Crystal	Symmetry	System	Functional	Remark	Result	measured
KHgSb	P$\bar{6}$m2	-	PBE	-	density of states within about 0.4 eV of the Fermi level 0.081 states/eV per atom	-
Al$_{2}$O$_{3}$ (aluminum oxide)	R$\bar{3}$	(11$\bar{2}$0) facet, 9.6 Å thick film	r²SCAN	doubtful: it includes the strain energy of another functional's geometry	surface energy 1.99 J/m²	Al2O3 (phase not stated): mean surface energy 0.905 J/m² (polycrystal)
Mg$_{6}$SnAs	Amm2	Ag$_\text{Mg}$ center (next to 10 Mg and 2 Sn), with 4.17% silver	TPSS	-	density of states within about 0.4 eV of the Fermi level 0.348 states/eV per atom	-
LaYN$_{2}$	P4/mmm	-	MACE-MPA-0 (machine-learned potential)	-	volume 16.9 Å³ per atom	-
PtSe$_{2}$ (platinum diselenide)	-	freestanding sheet	PBEsol	-	ionization energy 5.73 eV	-
ZrZnP	P31m	As$_\text{P}$ center (next to 3 Zn and 6 Zr), on 1 of 9 sublattice sites	PBE	-	substitution energy 0.46 eV	-
W6Cr7	R-3m	-	PET-OMat-S (machine-learned potential)	-	bulk modulus 246 GPa	-
MgZnO2	Pmn21	neutral O vacancy (next to 3 Mg and 1 Zn), under +2% of biaxial strain in the (001) plane ({0001} on the underlying hexagonal axes), 32-atom cell	PBEsol	-	theoretical widest gap near the Fermi level 1.812 eV; theoretical gap between filled and empty levels 1.812 eV	Mg0.5Zn0.5O (alloy): band gap 4.5 eV (film)
YScAl$_{3}$N$_{5}$	Cm	-	PET-OMat-S (machine-learned potential)	-	formation energy -1.35 eV per atom	-
Mg$_{2}$SnGeO$_{4}$	Pm	-	PBE+D3(BJ)	-	volume 15.2 Å³ per atom	-
InGaPAs	P1	V$_\text{As}^{0}$ center (site 3 of 3), pure-element reservoirs, 24-atom supercell	MACE-MPA-0+D3(BJ) (machine-learned potential)	-	formation energy 1.82 eV	-
Nb$_{4}$CoSi (101) surface	P4/mcc	3.9 Å thick film	AM05	doubtful: it includes the strain energy of another functional's geometry	surface energy 2.73 J/m²	-
CdZnTe$_{2}$	R3m	-	Stillinger-Weber (force field)	-	volume 31.0 Å³ per atom	-
Co$_{4}$HfZrSi$_{4}$	Cmmm	-	SevenNet-0 (machine-learned potential)	-	shear modulus (Hill average) 55.53 GPa; Young's modulus (Hill average) 150.6 GPa; highest zone-centre vibration of the computed cell 472.1 cm⁻¹; energy of mixing from Co2HfSi2 and Co2ZrSi2 in the I4/mmm structure -0.129 meV/atom; Poisson's ratio (Hill average) 0.356; longitudinal speed of sound in a polycrystal 5.711 km/s	-
Mo (molybdenum)	-	-	PBEsol	-	density of states within about 0.2 eV of the Fermi level 0.607 states/eV per atom; mean Fermi velocity 8.212 10⁵ m/s	-
Al$_{3}$InP$_{4}$	P$\bar{4}$3m	-	MACE-MPA-0 (machine-learned potential)	-	volume 22.1 Å³ per atom	-
Rh$_{3}$Si$_{2}$	P$\bar{3}$m1	O$_\text{i}^{0}$ center, supercell size: 30 atoms	PBEsol	-	largest shift of a host atom 0.234 Å	-
In$_{2}$AlAs$_{2}$Sb	P3m1	Ge$_\text{Al}$ center, on 1 of 4 sublattice sites	r²SCAN	-	lattice constant a 4.350 Å; lattice constant c 10.61 Å; mean distance from the doped site to its 4 nearest neighbours 2.673 Å; change in volume per atom 0.838 %	-
TaNb3O8	Cmmm	(100) surface, 3.5 Å film	PBEsol	-	work function 5.53 eV	-
PbWO4	C2/c	neutral W-on-Pb antisite, 24-atom cell	LDA	-	net spin moment of the cell 1.99 μB	-
SrCaSTe (11$\bar{2}$0) surface	R3m	6.6 Å thick film	PBE	-	surface energy 0.67 J/m²	-
Li$_{2}$CoTiO$_{4}$	C2/m	Ni$_\text{Li}$ center, with 12.5% nickel	PBE	-	lattice constant a 9.940 Å; lattice constant b 2.944 Å; lattice constant c 5.094 Å; mean distance from the doped site to its 6 nearest neighbours 2.116 Å; change in volume per atom 0.006 %	-
Ba$_{4}$Ge$_{2}$Se$_{4}$Te$_{3}$S	Pm	-	RPBE	doubtful: it includes the strain energy of another functional's geometry	formation energy -1.22 eV per atom	-
ZrSnTe$_{4}$	P2/m	freestanding sheet, layer count 1	PBE+D3(BJ)	-	cleavage energy 0.44 J/m²	-